Computed values

When the TiN(100)-supported Rh_6 cluster (bare support) (unreacted adsorbed state) is calculated with RPBE (remark: the same calculation in r2SCAN+rVV10 missed its lab check; a larger cell may hold a lower, longer shape), the energy of the heaped or upright form less the flat-lying form is -0.73 eV.